Computed values

- Tl$_{2}$Au [I4/mcm], crystal structure from r2SCAN: HSE06 + Boltzmann transport with a constant mean free path (remark: not checked against measurements) transverse orbital magnetoresistance Δρ/ρ at Bλ = 100 T nm (averaged over three axes) 3.4 %, transverse orbital magnetoresistance Δρ/ρ at Bλ = 1000 T nm (averaged over three axes) 80 %, longitudinal orbital magnetoresistance Δρ/ρ at Bℓ = 100 T nm, averaged over three axes 1.6 %, longitudinal orbital magnetoresistance Δρ/ρ at Bℓ = 1000 T nm, averaged over three axes 25 %
- LaOsSi3 [I4mm], r2SCAN structure: PBEsol + Boltzmann transport with a constant mean free path (remark: not checked against measurements) transverse orbital magnetoresistance Δρ/ρ at Bλ = 100 T nm (averaged over three axes) 0.62 %, transverse orbital magnetoresistance Δρ/ρ at Bλ = 1000 T nm (averaged over three axes) 25 %, longitudinal orbital magnetoresistance Δρ/ρ at Bℓ = 100 T nm, averaged over three axes 0.20 %, longitudinal orbital magnetoresistance Δρ/ρ at Bℓ = 1000 T nm, averaged over three axes 6.8 %
- BiNi$_{2}$Y$_{5}$ [I4/mcm], crystal structure from r2SCAN: r²SCAN + Boltzmann transport with a constant mean free path (remark: not checked against measurements) transverse orbital magnetoresistance Δρ/ρ at Bλ = 100 T nm (averaged over three axes) 5.9 %, transverse orbital magnetoresistance Δρ/ρ at Bλ = 1000 T nm (averaged over three axes) 120 %, longitudinal orbital magnetoresistance Δρ/ρ at Bℓ = 100 T nm, averaged over three axes 3.1 %, longitudinal orbital magnetoresistance Δρ/ρ at Bℓ = 1000 T nm, averaged over three axes 36 %
- Ta5Ga3 [I4/mcm], r2SCAN structure: LAK + Boltzmann transport with a constant mean free path (remark: not checked against measurements) transverse orbital magnetoresistance Δρ/ρ at Bλ = 100 T nm (averaged over three axes) 4.0 %, transverse orbital magnetoresistance Δρ/ρ at Bλ = 1000 T nm (averaged over three axes) 83 %, longitudinal orbital magnetoresistance Δρ/ρ at Bℓ = 100 T nm, averaged over three axes 2.2 %, longitudinal orbital magnetoresistance Δρ/ρ at Bℓ = 1000 T nm, averaged over three axes 34 %
- Heusler AlVNi$_{2}$, crystal structure from r2SCAN: HSE06 + Boltzmann transport with a constant mean free path (remark: not checked against measurements; the lattice has imaginary phonons at 295 K in one or more functionals) transverse orbital magnetoresistance Δρ/ρ at Bλ = 100 T nm (averaged over three axes) 0.58 %, transverse orbital magnetoresistance Δρ/ρ at Bλ = 1000 T nm (averaged over three axes) 33 %, longitudinal orbital magnetoresistance Δρ/ρ at Bℓ = 100 T nm, averaged over three axes 0.24 %, longitudinal orbital magnetoresistance Δρ/ρ at Bℓ = 1000 T nm, averaged over three axes 4.5 %
- LuNi4As2 [#136], r2SCAN-relaxed structure: r²SCAN + Boltzmann transport with a constant mean free path (remark: not checked against measurements) transverse orbital magnetoresistance Δρ/ρ at Bλ = 100 T nm (averaged over three axes) 3.1 %, transverse orbital magnetoresistance Δρ/ρ at Bλ = 1000 T nm (averaged over three axes) 56 %, longitudinal orbital magnetoresistance Δρ/ρ at Bℓ = 100 T nm, averaged over three axes 1.5 %, longitudinal orbital magnetoresistance Δρ/ρ at Bℓ = 1000 T nm, averaged over three axes 20 %
- hexagonal NiMg$_{2}$ [P6$_{2}$22], crystal structure from r2SCAN: HSE06 + Boltzmann transport with a constant mean free path (remark: not checked against measurements) transverse orbital magnetoresistance Δρ/ρ at Bλ = 100 T nm (averaged over three axes) 6.7 %, transverse orbital magnetoresistance Δρ/ρ at Bλ = 1000 T nm (averaged over three axes) 130 %, longitudinal orbital magnetoresistance Δρ/ρ at Bℓ = 100 T nm, averaged over three axes 3.9 %, longitudinal orbital magnetoresistance Δρ/ρ at Bℓ = 1000 T nm, averaged over three axes 55 %
- A15 Mo3Sn [Pm-3n], r2SCAN structure: r²SCAN + Boltzmann transport with a constant mean free path (remark: not checked against measurements) transverse orbital magnetoresistance Δρ/ρ at Bλ = 100 T nm (averaged over three axes) 1.9 %, transverse orbital magnetoresistance Δρ/ρ at Bλ = 1000 T nm (averaged over three axes) 35 %, longitudinal orbital magnetoresistance Δρ/ρ at Bℓ = 100 T nm, averaged over three axes 0.30 %, longitudinal orbital magnetoresistance Δρ/ρ at Bℓ = 1000 T nm, averaged over three axes 3.3 %
- Cu$_{2}$GeS$_{3}$ [Imm2], DFT-r2SCAN optimised structure, a$_{0}$ < c$_{0}$ < b$_{0}$: r²SCAN + Boltzmann transport with a constant mean free path (remark: not checked against measurements; its Fermi surface is small, so slight doping could change this greatly; it has a gap, or nearly one, in some functional, so may be no metal) transverse orbital magnetoresistance Δρ/ρ at Bλ = 100 T nm (averaged over three axes) 4.1 %, transverse orbital magnetoresistance Δρ/ρ at Bλ = 1000 T nm (averaged over three axes) 190 %, longitudinal orbital magnetoresistance Δρ/ρ at Bℓ = 100 T nm, averaged over three axes 0.20 %, longitudinal orbital magnetoresistance Δρ/ρ at Bℓ = 1000 T nm, averaged over three axes 2.1 %
- CaNiIn2 [Cmcm], r2SCAN structure, axes a < c < b: LAK + Boltzmann transport with a constant mean free path (remark: not checked against measurements) transverse orbital magnetoresistance Δρ/ρ at Bλ = 100 T nm (averaged over three axes) 2.2 %, transverse orbital magnetoresistance Δρ/ρ at Bλ = 1000 T nm (averaged over three axes) 49 %, longitudinal orbital magnetoresistance Δρ/ρ at Bℓ = 100 T nm, averaged over three axes 0.72 %, longitudinal orbital magnetoresistance Δρ/ρ at Bℓ = 1000 T nm, averaged over three axes 17 %
- Ta2Te3 [C2/m], r2SCAN structure, axes b < c < a: r²SCAN + Boltzmann transport with a constant mean free path (remark: not checked against measurements; without dispersion, so weakly bound layers or chains may lie too far apart) transverse orbital magnetoresistance Δρ/ρ at Bλ = 100 T nm (averaged over three axes) 1.5 %, transverse orbital magnetoresistance Δρ/ρ at Bλ = 1000 T nm (averaged over three axes) 51 %, longitudinal orbital magnetoresistance Δρ/ρ at Bℓ = 100 T nm, averaged over three axes 0.69 %, longitudinal orbital magnetoresistance Δρ/ρ at Bℓ = 1000 T nm, averaged over three axes 19 %
- CdRuY$_{4}$ [F$\bar{4}$3m], crystal structure from r2SCAN: HSE06 + Boltzmann transport with a constant mean free path (remark: not checked against measurements) transverse orbital magnetoresistance Δρ/ρ at Bλ = 100 T nm (averaged over three axes) 6.7 %, transverse orbital magnetoresistance Δρ/ρ at Bλ = 1000 T nm (averaged over three axes) 200 %, longitudinal orbital magnetoresistance Δρ/ρ at Bℓ = 100 T nm, averaged over three axes 2.4 %, longitudinal orbital magnetoresistance Δρ/ρ at Bℓ = 1000 T nm, averaged over three axes 22 %
- Sc3TlB [Pm-3m], r2SCAN structure: r²SCAN + SOC + Boltzmann transport with a constant mean free path (remark: not checked against measurements) transverse orbital magnetoresistance Δρ/ρ at Bλ = 100 T nm (averaged over three axes) 0.36 %, transverse orbital magnetoresistance Δρ/ρ at Bλ = 1000 T nm (averaged over three axes) 12 %, longitudinal orbital magnetoresistance Δρ/ρ at Bℓ = 100 T nm, averaged over three axes 0.096 %, longitudinal orbital magnetoresistance Δρ/ρ at Bℓ = 1000 T nm, averaged over three axes 2.9 %
- InCa [Pm$\bar{3}$m], crystal structure from r2SCAN: PBEsol + Boltzmann transport with a constant mean free path (remark: not checked against measurements; the lattice has imaginary phonons at 295 K in one or more functionals) transverse orbital magnetoresistance Δρ/ρ at Bλ = 100 T nm (averaged over three axes) 1.5 %, transverse orbital magnetoresistance Δρ/ρ at Bλ = 1000 T nm (averaged over three axes) 27 %, longitudinal orbital magnetoresistance Δρ/ρ at Bℓ = 100 T nm, averaged over three axes 0.19 %, longitudinal orbital magnetoresistance Δρ/ρ at Bℓ = 1000 T nm, averaged over three axes 2.6 %
- Pt$_{5}$MgAs [P4/mmm], crystal structure from r2SCAN: HSE06 + Boltzmann transport with a constant mean free path (remark: not checked against measurements) transverse orbital magnetoresistance Δρ/ρ at Bλ = 100 T nm (averaged over three axes) 1.2 %, transverse orbital magnetoresistance Δρ/ρ at Bλ = 1000 T nm (averaged over three axes) 30 %, longitudinal orbital magnetoresistance Δρ/ρ at Bℓ = 100 T nm, averaged over three axes 0.37 %, longitudinal orbital magnetoresistance Δρ/ρ at Bℓ = 1000 T nm, averaged over three axes 11 %
- LaIr2Si2 [I4/mmm], r2SCAN structure: LAK + Boltzmann transport with a constant mean free path (remark: not checked against measurements) transverse orbital magnetoresistance Δρ/ρ at Bλ = 100 T nm (averaged over three axes) 0.35 %, transverse orbital magnetoresistance Δρ/ρ at Bλ = 1000 T nm (averaged over three axes) 16 %, longitudinal orbital magnetoresistance Δρ/ρ at Bℓ = 100 T nm, averaged over three axes 0.18 %, longitudinal orbital magnetoresistance Δρ/ρ at Bℓ = 1000 T nm, averaged over three axes 11 %
- Rh$_{2}$Sb [Pnma], relaxed using the r2SCAN functional, b the shortest axis and c the longest: PBEsol + Boltzmann transport with a constant mean free path (remark: not checked against measurements) transverse orbital magnetoresistance Δρ/ρ at Bλ = 100 T nm (averaged over three axes) 1.8 %, transverse orbital magnetoresistance Δρ/ρ at Bλ = 1000 T nm (averaged over three axes) 52 %, longitudinal orbital magnetoresistance Δρ/ρ at Bℓ = 100 T nm, averaged over three axes 0.75 %, longitudinal orbital magnetoresistance Δρ/ρ at Bℓ = 1000 T nm, averaged over three axes 14 %
- Sn$_{4}$As$_{3}$ [R$\bar{3}$m], crystal structure from r2SCAN: r²SCAN + Boltzmann transport with a constant mean free path (remark: not checked against measurements; without dispersion, so weakly bound layers or chains may lie too far apart) transverse orbital magnetoresistance Δρ/ρ at Bλ = 100 T nm (averaged over three axes) 4.8 %, transverse orbital magnetoresistance Δρ/ρ at Bλ = 1000 T nm (averaged over three axes) 97 %, longitudinal orbital magnetoresistance Δρ/ρ at Bℓ = 100 T nm, averaged over three axes 2.5 %, longitudinal orbital magnetoresistance Δρ/ρ at Bℓ = 1000 T nm, averaged over three axes 48 %
- rock-salt BiSc, crystal structure from r2SCAN: LAK + Boltzmann transport with a constant mean free path (remark: not checked against measurements; without dispersion, so weakly bound layers or chains may lie too far apart) transverse orbital magnetoresistance Δρ/ρ at Bλ = 100 T nm (averaged over three axes) 1.2 %, transverse orbital magnetoresistance Δρ/ρ at Bλ = 1000 T nm (averaged over three axes) 69 %, longitudinal orbital magnetoresistance Δρ/ρ at Bℓ = 100 T nm, averaged over three axes 0.10 %, longitudinal orbital magnetoresistance Δρ/ρ at Bℓ = 1000 T nm, averaged over three axes 1.8 %
- KHg2-type Al$_{2}$Sr, DFT-r2SCAN optimised structure, a$_{0}$ < c$_{0}$ < b$_{0}$: r²SCAN + SOC + Boltzmann transport with a constant mean free path (remark: not checked against measurements) transverse orbital magnetoresistance Δρ/ρ at Bλ = 100 T nm (averaged over three axes) 2.5 %, transverse orbital magnetoresistance Δρ/ρ at Bλ = 1000 T nm (averaged over three axes) 110 %, longitudinal orbital magnetoresistance Δρ/ρ at Bℓ = 100 T nm, averaged over three axes 0.58 %, longitudinal orbital magnetoresistance Δρ/ρ at Bℓ = 1000 T nm, averaged over three axes 12 %
- Ba$_{3}$Ge$_{5}$ [Cmcm], relaxed using the r2SCAN functional, b the shortest axis and c the longest: LAK + Boltzmann transport with a constant mean free path (remark: not checked against measurements) transverse orbital magnetoresistance Δρ/ρ at Bλ = 100 T nm (averaged over three axes) 2.4 %, transverse orbital magnetoresistance Δρ/ρ at Bλ = 1000 T nm (averaged over three axes) 62 %, longitudinal orbital magnetoresistance Δρ/ρ at Bℓ = 100 T nm, averaged over three axes 1.2 %, longitudinal orbital magnetoresistance Δρ/ρ at Bℓ = 1000 T nm, averaged over three axes 23 %
- ZrAl3-type InPd$_{3}$ [I4/mmm], crystal structure from r2SCAN: PBEsol + Boltzmann transport with a constant mean free path (remark: not checked against measurements) transverse orbital magnetoresistance Δρ/ρ at Bλ = 100 T nm (averaged over three axes) 3.1 %, transverse orbital magnetoresistance Δρ/ρ at Bλ = 1000 T nm (averaged over three axes) 81 %, longitudinal orbital magnetoresistance Δρ/ρ at Bℓ = 100 T nm, averaged over three axes 1.8 %, longitudinal orbital magnetoresistance Δρ/ρ at Bℓ = 1000 T nm, averaged over three axes 46 %
- NbS$_{3}$-HP [P2$_{1}$/m], relaxed using the r2SCAN functional, b the shortest axis and c the longest: r²SCAN + SOC + Boltzmann transport with a constant mean free path (remark: not checked against measurements; without dispersion, so weakly bound layers or chains may lie too far apart) transverse orbital magnetoresistance Δρ/ρ at Bλ = 100 T nm (averaged over three axes) 2.3 %, transverse orbital magnetoresistance Δρ/ρ at Bλ = 1000 T nm (averaged over three axes) 150 %, longitudinal orbital magnetoresistance Δρ/ρ at Bℓ = 100 T nm, averaged over three axes 1.2 %, longitudinal orbital magnetoresistance Δρ/ρ at Bℓ = 1000 T nm, averaged over three axes 36 %
- orthorhombic CuSe, r²SCAN geometry, a < b < c setting: HSE06 + Boltzmann transport with a constant mean free path (remark: not checked against measurements) transverse orbital magnetoresistance Δρ/ρ at Bλ = 100 T nm (averaged over three axes) 0.79 %, transverse orbital magnetoresistance Δρ/ρ at Bλ = 1000 T nm (averaged over three axes) 30 %, longitudinal orbital magnetoresistance Δρ/ρ at Bℓ = 100 T nm, averaged over three axes 0.42 %, longitudinal orbital magnetoresistance Δρ/ρ at Bℓ = 1000 T nm, averaged over three axes 5.4 %